At the r2SCAN level, the V-Fe compound V<sub>3</sub>Fe<sub>2</sub> [P4/mmm] shows a real permittivity ε′ at 633 nm of 2.0 and an ε″(633 nm) of 22.
At the r2SCAN level, the Zr-Pd-In compound ZrPdIn [P6<sub>3</sub>/mmc] shows a real permittivity ε′ at 633 nm of -3.5 and an ε″(633 nm) of 22.
According to r2SCAN, the Sc-Cu compound Sc<sub>2</sub>Cu<sub>7</sub> [R-3m] has a real permittivity ε′ at 633 nm of -6.5 and an ε″(633 nm) of 11.
At the r2SCAN level, gold fluoride (Au<sub>2</sub>F) [C2] shows a real permittivity ε′ at 633 nm of 2.0 and an ε″(633 nm) of 4.9.
According to r2SCAN, CeCuGe [P63/mmc] has a real permittivity ε′ at 633 nm of 0.84 and an ε″(633 nm) of 18.
According to r2SCAN, the Ni-Cu-Zn compound Ni<sub>2</sub>CuZn [Cm] has a real permittivity ε′ at 633 nm of -6.8 and an ε″(633 nm) of 18.
At the r2SCAN level, the Y-Au-Al compound Y<sub>3</sub>Au<sub>2</sub>Al<sub>4</sub> [C2/m] shows a real permittivity ε′ at 633 nm of -4.2 and an ε″(633 nm) of 15.
At the r2SCAN level, YbPdH3 [Pm-3m] shows a real permittivity ε′ at 633 nm of 0.38 and an ε″(633 nm) of 3.9.
At the r2SCAN level, the La-In-Al compound LaInAl<sub>3</sub> [Imma] shows a real permittivity ε′ at 633 nm of -15 and an ε″(633 nm) of 31.
According to r²SCAN+rVV10, gold bismuth antimonide (AuBi<sub>2</sub>Sb<sub>2</sub>) [C2/m] has a real permittivity ε′ at 633 nm of -36 and an ε″(633 nm) of 13.
At the r2SCAN level, PdO<sub>2</sub> (palladium(IV) oxide) [P4<sub>2</sub>/mnm] shows a real permittivity ε′ at 633 nm of 7.4 and an ε″(633 nm) of 4.2.
At the r2SCAN level, the La-Au-Al compound La<sub>3</sub>Au<sub>4</sub>Al<sub>7</sub> [C2/m] shows a real permittivity ε′ at 633 nm of -4.3 and an ε″(633 nm) of 21.